DFT results

V2MnIr3 (Cmmm) | r2SCAN meta-GGA | bulk modulus: 252 GPa